Calculated properties

O vacancy with 2 neighboring O replaced by 2 N, near the a-ZrO2/a-Al2O3 interface, 0.1 Å into the a-Al2O3 from interface 1 / TASK (remark: one site in one model; a metastable level in HSE06; involves a charge at which two N have bonded as N2 or its anion; a nearby site is lower; a lower state of another sort isn't counted; includes a wider rearrangement of the stack; an unsure charge correction; the same calculation in HSE06 missed its lab check) / transition level above valence band of amorphous ZrO2 (+6/+5) 1.34 eV
an O vacancy with added 2 H near the interface of amorphous ZrO2 on amorphous SiO2, 0.3 Å into the amorphous ZrO2 from interface 1 / HISS (remark: one site in one model; a metastable level in HSE06; the passivant doesn't stay bonded at the defect; the defect moves or rebonds away from this site; a nearby site is lower; a lower state of another sort isn't counted; an unsure charge correction; the same calculation in HSE06 missed its lab check) / transition level above valence band of amorphous ZrO2 (+4/+3) 4.30 eV